DFT results

indium gallium zinc oxide (space group R3m), Sb_Ga center, modeled as ordered, q = +2 defects at 1E20/cm³, no phonon scattering by electrons or holes | PBEsol (partly with r²SCAN force constants) + T-matrix and Boltzmann transport (remark: the same calculation in r2SCAN missed its lab check on dopants that give free carriers; the real, disordered material conducts heat much less well) | average defect scattering rate of 1.5 THz phonons from mass contrast alone 0.39 ns⁻¹